Calculated properties

Q: What does r2SCAN+rVV10 give for the F-terminated α-cristobalite SiO$_2$(101) surface (4.9 F/nm²) after adsorption of 0.6 HF molecules per nm² (1.63 nm² surface cell) (remark: a rebuilt layer, which a real surface needn't reach; from a provisional projection)?
A: The mean ICOHP of the intact back bonds to O before the modification (surface Si bonded to 1 F of the added atoms) is -9.08 eV and the mean ICOHP of the intact back bonds to O after the modification (surface Si bonded to 1 F of the added atoms) is -9.18 eV.